Calculated properties

Ba₂ScPaO₆ (C2/m) | DFT (LDA) | net magnetization 0.00 μB/atom
ReIrSi2 (P21) | DFT (r2SCAN) | net magnetization 0.00 μB/atom
RbErMgBr₆ (P312) | r²SCAN+rVV10 (remark: 4f moments left out) | net magnetization 0.00 μB/atom
NdBi2 (Cmcm) | r²SCAN+rVV10 (remark: 4f moments left out) | net magnetization 0.00 μB/atom
PbSiAsO6 (P312) | r²SCAN+rVV10 | net magnetization 0.00 μB/atom
FeCrF₆ (R-3) | r²SCAN+U | net magnetization 0.25 μB/atom
MgV₂S₄ (Pnnm) | r²SCAN+rVV10 | net magnetization 0.00 μB/atom
Tm₅Pb₂Ge₂ (Cmce) | DFT (r2SCAN) (remark: 4f moments left out) | net magnetization 0.00 μB/atom
La₄Ti₃O₁₂ (R32) | r²SCANh | net magnetization 0.00 μB/atom
Pb₂Te₃ (C2/c) | r²SCAN+rVV10 | net magnetization 0.00 μB/atom
Zr₃S₂ (P6₃/mmc) | DFT (r2SCAN) | net magnetization 0.00 μB/atom
MgAgP (F-43m) | HSEsol | net magnetization 0.00 μB/atom